Task: estimate the r²SCAN+rVV10 result for the etch step CH3F(g) → CH3 (on 1 Ge) + F (on 1 Ge) (CH3F breaking its C-F bond) on clean Ge(100)-p(2×2) with buckled dimers (cell area 1.28 nm²).
Answer: interatomic F-C distance in the activated complex (bond cleaved by the reaction) 1.79 Å and lower bound for the TS imaginary mode (magnitude) 508 1/cm

Q: What does r²SCAN+rVV10 give for the etch step CF4(g) → CF3 (on 1 Ru) + F (on 3 Ru) (CF4 breaking its C-F bond) on Ru (0001) surface, no adsorbates (cell area 1.01 nm²)?
A: The interatomic F-C distance in the activated complex (bond cleaved by the reaction) is 2.00 Å and the lower bound for the TS imaginary mode (magnitude) is 342 1/cm.

Q: What does r²SCAN+rVV10 give for the etch step CHF3(g) → CHF2 (on 1 Si) + F (on 1 Si) (CHF3 breaking its C-F bond) on bare Si(100), with buckled dimers (p(2×2)) (1.18 nm² cell)?
A: The interatomic F-C distance in the activated complex (bond cleaved by the reaction) is 1.82 Å and the lower bound for the TS imaginary mode (magnitude) is 411 1/cm.

Q: What does r²SCAN+rVV10 give for the etch step CH3F(g) → CH3 (on 1 O) + F (on 1 Al) (CH3F breaking its C-F bond) on bare alpha-Al2O3(0001) (cell area 1.37 nm²)?
A: The interatomic F-C distance in the activated complex (bond cleaved by the reaction) is 2.16 Å and the lower bound for the TS imaginary mode (magnitude) is 418 1/cm.